DFT results

At the r2SCAN on HSE06 geometries level, Ag on Si's site in diamond cubic Si (Fd-3m) (charge -1, spin 1, about C3v symmetry, nucleus: Si with 4 Si at 2.36 Å, 5.94 Å from the atom with the most spin, mean of 6 alike) (remark: the ground state is unsure) shows a net unpaired spin inside the atomic Voronoi polyhedron of 0.035 electrons.